[r2SCAN] CuZn2GaTe4 (space group I-42m), point defect As_{Te}, 1 of 20 replaced (remark: doubtful): substitutional energy = 0.79 eV
[optB88-vdW] Ta3RuSe8 (space group Cm), I substituting for Se (site 2 of 4), 1 in 16 (remark: doubtful: it includes the strain energy of another functional's geometry): substitutional energy = 0.03 eV
[r2SCAN+rVV10] CaNi5Al7 (space group C2), point defect Ga_{Al} (next to 6 Al and 4 Ni), 1 of 14 replaced: substitutional energy = 0.11 eV
[PET-OMat-S (machine-learned potential)] Fe6Co5Pt (space group P-3m1), point defect Al_{Fe} (next to 8 Co and 6 Fe), 1 of 18 replaced: substitutional energy = -1.10 eV
[AM05] In6P2AsSb3 (space group Pmm2), point defect Pb_{In} (site 6 of 6), 1 of 12 replaced (remark: doubtful: it includes the strain energy of another functional's geometry): substitutional energy = 1.00 eV
[HSE06] YScCS (space group R3m), point defect Pb_{Y}, 1 of 13 replaced (remark: doubtful: it includes the strain energy of another functional's geometry): substitutional energy = 4.75 eV
[AM05] ZnGa2O4 spinel, point defect Rh_{Zn}, 1 of 4 replaced (remark: doubtful: it includes the strain energy of another functional's geometry): substitutional energy = 4.72 eV
[SevenNet-0+D3(BJ) (machine-learned potential)] TiS2 (space group I41/amd), point defect Mo_{Ti}, 1 of 8 replaced: substitutional energy = 1.81 eV
[PBEsol] PtSSe (space group R-3m), point defect Rh_{Pt}, 1 of 8 replaced (remark: doubtful: it includes the strain energy of another functional's geometry): substitutional energy = -0.18 eV
[r2SCAN+rVV10] CaPd2NiGa4 (space group R-3m), point defect Co_{Pd}, 1 of 8 replaced: substitutional energy = 0.99 eV
[PBEsol] Sn6SiO8 (space group I-4m2), point defect Se_{Sn}, 1 of 12 replaced: substitutional energy = 2.33 eV
[PBEsol] MgGeAs2 (space group I-42d), Co substituting for Ge, 1 in 10 (remark: doubtful): substitutional energy = 1.47 eV
[PET-OMAD-S+D3(BJ) (machine-learned potential)] AgInTe2 (space group I-42d), Sc substituting for Ag, 1 in 8: substitutional energy = -1.00 eV
[r2SCAN] ordered In0.5Al0.5B2N3 (space group P3m1), point defect Pb_{Al}, 1 of 4 replaced: substitutional energy = 9.75 eV
[HSE06] ordered Cd0.25Zn0.75Se (space group Amm2), point defect Br_{Se} (next to 2 Cd and 2 Zn), 1 of 16 replaced (remark: doubtful: it includes the strain energy of another functional's geometry): substitutional energy = 1.52 eV
[HSE06] PdF3 (space group P321), point defect Au_{Pd} (site 1 of 2), 1 of 9 replaced (remark: doubtful: the cell isn't fully relaxed): substitutional energy = 1.41 eV
[rVV10] Hf3Te2 (space group I4/mmm), point defect Co_{Hf} (10-fold site), 1 of 15 replaced: substitutional energy = 1.01 eV
[HSE06] BeGePAs (space group Cc), point defect Si_{P}, 1 of 8 replaced (remark: doubtful: it includes the strain energy of another functional's geometry): substitutional energy = 2.00 eV
[PET-OMat-S (machine-learned potential)] Ti2ZnSn (space group I4/mmm), point defect Zr_{Ti}, 1 of 18 replaced: substitutional energy = -0.06 eV
[r2SCAN+rVV10] B1 ZnO, point defect Zr_{Zn}, 1 of 27 replaced: substitutional energy = -1.44 eV
[N12] black P (space group Cmce), N substituting for P, 1 in 24 (remark: doubtful: it includes the strain energy of another functional's geometry): substitutional energy = 0.87 eV
[r2SCAN+D3(BJ)-ATM] Al5NAs3Sb (space group Cm), point defect Te_{As} (site 1 of 3), 1 of 18 replaced (remark: doubtful: it includes the strain energy of another functional's geometry): substitutional energy = 0.73 eV
[r2SCAN+rVV10] Ni2As (space group Fm-3m), Pt substituting for Ni, 1 in 16: substitutional energy = 0.31 eV
[r2SCAN+D3(BJ)] SrPt4P6 (space group C2/c), La substituting for Sr, 1 in 4: substitutional energy = -0.32 eV
[r2SCAN] CdAs2 (space group I4122), Nb substituting for Cd, 1 in 8: substitutional energy = 1.73 eV
[vdW-DF-cx] cubic perovskite BaZrO3, point defect Ca_{Ba}, 1 of 7 replaced (remark: doubtful: it includes the strain energy of another functional's geometry): substitutional energy = 0.90 eV
[HSE06] V2CS (space group R-3m), point defect Se_{S}, 1 of 7 replaced (remark: doubtful: it includes the strain energy of another functional's geometry): substitutional energy = 0.61 eV
[HSE06] Y3ScO (space group R-3m), N substituting for O, 1 in 7: substitutional energy = 2.60 eV
[r2SCAN] Ti5Ge3 (space group P63/mcm), point defect Ir_{Ge}, 1 of 12 replaced: substitutional energy = 0.51 eV
[PBEsol] Co7Al12 (space group P-1), point defect Zn_{Al} (site 4 of 6), 1 of 24 replaced: substitutional energy = 0.86 eV
[PBEsol] BaSe2S (space group P-421m), point defect Ca_{Ba}, 1 of 8 replaced: substitutional energy = 0.77 eV
[HSE06] MgAl2O4 (space group I41/amd), Cr substituting for Al, 1 in 8: substitutional energy = 1.99 eV